| Formula | Case | Functional | Remark | Result |
|---|---|---|---|---|
| w-CoO(0001) with a bridging OH density of 5.7 × 10¹⁴ cm⁻² (Co native oxide model) | reaction Ru(tmm)(CO)3 → C7H5O3Ru* + H* (by C-H scission, and then H2O leaves to the gas; Ru(tmm)(CO)3 = tricarbonyl(trimethylenemethane)ruthenium) at a full inhibitor layer of acetylacetone (enol) (bound by Hacac + OH* → C5H7O2* + H2O; 2.8 per nm²), 1.40 nm² supercell | r²SCAN+rVV10 | not checked against measurements | ΔE‡ relative to the separated reactants 1.49 eV; reaction barrier from the adsorbed state 2.08 eV; shift of the transition-state energy by the inhibitor, inhibited less uninhibited surface, each at its best site 1.26 eV; energy change of reaction from isolated reactants to adsorbed products 1.29 eV; overall energy change of reaction from isolated reactants to isolated products 2.49 eV |
| amorphous Si3N4 with 4.3 NH2 and 4.3 NH per nm² | reaction [C2H3O2]* + Hf(MeCp)2Me2 → Me* + [C2H3O2]Hf(MeCp)2Me (Hf(MeCp)2Me2 = dimethylbis(methylcyclopentadienyl)hafnium) at a full inhibitor layer of acetic acid (bound by AcOH + NH2* → C2H3O2* + NH3; 4.3 per nm²), less one molecule per cell,, 1.16 nm² cell | optB88-vdW//r²SCAN+rVV10 | not checked against measurements; from a constrained structure, not a true saddle; its edge-sharing tetrahedra may be unusually reactive; one patch of a glass that a learned potential made; the slab has a lower form | ΔE‡ relative to the separated reactants 0.54 eV |
| clean (110) surface of tungsten | reaction Ta(NMe2)5 → Ta(NMe2)4* + NMe2* (Ta(NMe2)5 = pentakis(dimethylamido)tantalum), 1.13 nm² supercell | r²SCAN+rVV10 | this method missed its lab check on barriers | ΔE‡ relative to the separated reactants -2.55 eV |
| amorphous Al2O3 with 7.2 OH per 100 Å² of surface | reaction O-H* + MoCl5 → O-MoCl4* + HCl at a full inhibitor layer of benzenethiol (bound by PhSH + OH* → C6H5S* + H2O; 2.7 per nm²), 1.11 nm² supercell | optB88-vdW//r²SCAN+rVV10 | not checked against measurements; from a constrained structure, not a true saddle; one patch of a glass that a learned potential made; the slab has a lower form | ΔE‡ relative to the separated reactants -0.08 eV; reaction barrier from the adsorbed state 1.71 eV; shift of the transition-state energy by the inhibitor, inhibited less uninhibited surface, each at its best site 1.15 eV |
| non-crystalline SiO2 with 4.1 OH nm⁻², on which O-H* + MoCl5 → O-MoCl4* + HCl has taken place | reaction MoCl4* + H2 → MoHCl3* + HCl, 1.45 nm² supercell | HSE06-D3(BJ)//r²SCAN+rVV10 | not checked against measurements; from a constrained structure, not a true saddle; one patch of a glass that a learned potential made; the precursor's own reaction is doubtful; the slab has a lower form | ΔE‡ relative to the separated reactants 0.68 eV |
| clean (0001) surface of ruthenium | reaction Hf(NMe2)4 → Hf(NMe2)3* + NMe2* (Hf(NMe2)4 = tetrakis(dimethylamido)hafnium) at a full inhibitor layer of acetic acid (bound by AcOH → C2H3O2* + ½ H2; 7.6 per nm²), 1.57 nm² supercell | rev-vdW-DF2//r²SCAN+rVV10 | not checked against measurements; from a constrained structure, not a true saddle; the inhibitors move aside, over an unknown barrier | ΔE‡ relative to the separated reactants 5.00 eV; reaction barrier from the adsorbed state 5.49 eV; shift of the transition-state energy by the inhibitor, inhibited less uninhibited surface, each at its best site 7.56 eV |
| phosphosilicate glass (PSG) with P:Si = 1:8 (Si32P4O74 model) | reaction Si-O + HCl → Si-Cl + H-O of one molecule with one Si-O bond, representative scissile bond of 1.63 Å, attacked Si center 4-fold coordinated by O, departing O 2-fold by Si with a bond angle of 156° | rev-vdW-DF2 on r²SCAN+rVV10 geometries | barely checked against measurements; the glass is a bond-switching model; probably about 0.2 eV too low, to judge by coupled cluster on molecules; the highest of 3 saddles; a higher saddle may lie on the way | ΔE‡ (relative to the separated gas molecule and glass) 1.70 eV; E_act with respect to the molecule's most favorable state next to the bond 2.14 eV |
| clean TiN (100) facet | reaction [C5H4N]* + Ru(EtCp)2 → EtCp* + [C5H4N]Ru(EtCp)* (Ru(EtCp)2 = bis(ethylcyclopentadienyl)ruthenium) at a full inhibitor layer of pyridine (bound by pyridine → C5H4N* + ½ H2; 4.5 per nm²), 1.78 nm² supercell | rev-vdW-DF2//r²SCAN+rVV10 | not checked against measurements; from a constrained structure, not a true saddle | ΔE‡ relative to the separated reactants 8.01 eV; reaction barrier from the adsorbed state 8.61 eV |
| amorphous HfO2 with 6.7 OH per nm² | reaction O-H* + HfCp(NMe2)3 → O-Hf(C5H5)(NMe2)2* + HNMe2 (HfCp(NMe2)3 = (cyclopentadienyl)tris(dimethylamido)hafnium) at a full inhibitor layer of ethanethiol (bound by EtSH + OH* → C2H5S* + H2O; 3.3 per nm²), less one molecule per cell,, 1.19 nm² cell | optB88-vdW//r²SCAN+rVV10 | not checked against measurements; a lower path may exist; one patch of a glass that a learned potential made | ΔE‡ relative to the separated reactants -0.05 eV; reaction barrier from the adsorbed state 1.45 eV; shift of the transition-state energy by the inhibitor, inhibited less uninhibited surface, each at its best site 1.68 eV |
| clean (110) surface of molybdenum | reaction [C4H7O]* + MoCl5 → Cl* + [C4H7O]MoCl4* at a full inhibitor layer of butanal (bound by butanal → C4H7O* + ½ H2; 5.9 per nm²), less one molecule per cell,, 1.54 nm² supercell | optB88-vdW//r²SCAN+rVV10 | not checked against measurements; from a constrained structure, not a true saddle; the top may be a constrained point on the way into the layer | ΔE‡ relative to the separated reactants -1.36 eV |
| bare Cu(111) | reaction Ru(tmm)(CO)3 → Ru(tmm)(CO)2* + CO* (Ru(tmm)(CO)3 = tricarbonyl(trimethylenemethane)ruthenium) at a full inhibitor layer of 2,2,6,6-tetramethyl-3,5-heptanedione (enol) (bound by Hthd → C11H19O2* + ½ H2; 1.3 per nm²), 1.48 nm² cell | r²SCAN+rVV10 | not checked against measurements; the inhibitors move aside, over an unknown barrier; the top may be a constrained point on the way into the layer | ΔE‡ relative to the separated reactants -0.05 eV; shift of the transition-state energy by the inhibitor, inhibited less uninhibited surface, each at its best site 0.71 eV |
| Si36F8O68 model of FSG (SiOF) containing 7 atom % F | reaction Si-F + NH3 → Si-NH2 + HF of one molecule with one Si-F bond, local environment of one 1.58 Å bond selected for low product-state energy: target Si linked to 1 F and 3 O, outgoing F to 1 Si | PBE0-D3(BJ) on r²SCAN+rVV10 geometries | barely checked against measurements; the glass is a bond-switching model; probably about 0.2 eV too low, to judge by coupled cluster on molecules | ΔE‡ (relative to the separated gas molecule and glass) 0.70 eV; E_act with respect to the molecule's most favorable state next to the bond 1.01 eV |
| hydrogenated amorphous silicon carbide (SiC:H) with 42% H (modelled as Si40C44H60) | reaction Si-H + H2O → Si-OH + H2 of one molecule with one Si-H bond, at one 1.48 Å bond picked as typical, with the attacked Si bonded to H at 1.48, C at 1.87, C at 1.89 and C at 1.90 Å, and the leaving H to 1 Si | r²SCAN on r²SCAN+rVV10 geometries | barely checked against measurements; the glass is a bond-switching model; other bonds change too; probably about 0.2 eV too low, to judge by coupled cluster on molecules | ΔE‡ (relative to the separated gas molecule and glass) 2.53 eV; E_act with respect to the molecule's most favorable state next to the bond 2.68 eV |
| clean vicinal Si(001)-2×1 with rebonded SB steps | reaction GeCl2(g) → GeCl2* (addition to dangling bonds; the Ge atom bridges the two sites) at the two atoms of the upper terrace's last dimer (bare Si and bare Si), 4.73 nm² surface cell | RPBE//r²SCAN+rVV10 | r2SCAN+rVV10 missed its lab check on barriers; a lower path may exist; other bonds change too; the steps were kept buckled, though a level form with spins is lower in some methods | ΔETS with reactants at infinite separation as reference -0.46 eV; reverse activation energy 0.51 eV |
| borosilicate glass with an atomic ratio B:Si = 4:15 (modeled as Si30B8O72) | reaction Si-O + HF → Si-F + H-O of one molecule with one Si-O bond, representative scissile bond of 1.61 Å, attacked Si center 4-fold coordinated by O, departing O 2-fold by Si with a bond angle of 148° | r²SCAN+rVV10 | barely checked against measurements; the glass is a bond-switching model; probably about 0.2 eV too low, to judge by coupled cluster on molecules | ΔE‡ (relative to the separated gas molecule and glass) 0.94 eV; E_act with respect to the molecule's most favorable state next to the bond 1.38 eV |
| OSG network (SiCOH) of composition Si22C22O33H66 with as many CH3 groups as silicon atoms | reaction Si-CH3 + H2 → Si-H + CH4 of one molecule with one Si-CH3 bond, scissile bond of 1.86 Å chosen to give a low-energy transition structure, attacked Si center bearing 2 O and 2 C, departing C bearing 3 H and 1 Si, angled 110°, 111° and 112° from that bond | rev-vdW-DF2 on r²SCAN+rVV10 geometries | barely checked against measurements; the glass is a bond-switching model; other bonds change too; probably about 0.2 eV too low, to judge by coupled cluster on molecules | ΔE‡ (relative to the separated gas molecule and glass) 2.75 eV; E_act with respect to the molecule's most favorable state next to the bond 2.83 eV |
| hydroxylated monoclinic ZrO2(-111), with 4.5 bridging OH per nm² | reaction [C5H13O2Si]* + Ru(tmm)(CO)3 → [C5H13O2Si]Ru(tmm)(CO)2* + CO (Ru(tmm)(CO)3 = tricarbonyl(trimethylenemethane)ruthenium) at a full inhibitor layer of trimethoxy(propyl)silane (bound by Si(nPr)(OMe)3 + H* → SiC5H13O2* + CH4O; 2.3 per nm²), less one molecule per cell,, 1.33 nm² cell | rev-vdW-DF2//r²SCAN+rVV10 | not checked against measurements; from a constrained structure, not a true saddle | ΔE‡ relative to the separated reactants 2.78 eV; reaction barrier from the adsorbed state 3.64 eV |
| OH-terminated a-WO3 (4.1 OH/nm²) as a model for tungsten native oxide | reaction [C2H3O2]* + Ru(tmm)(CO)3 → [C2H3O2]Ru(tmm)(CO)2* + CO (Ru(tmm)(CO)3 = tricarbonyl(trimethylenemethane)ruthenium) at a full inhibitor layer of acetic acid (bound by AcOH + OH* → C2H3O2* + H2O; 3.4 per nm²), 1.46 nm² supercell | HSE06-D3(BJ)//r²SCAN+rVV10 | not checked against measurements; an unconfirmed saddle; one patch of a glass that a learned potential made | ΔE‡ relative to the separated reactants 1.22 eV; reaction barrier from the adsorbed state 2.09 eV |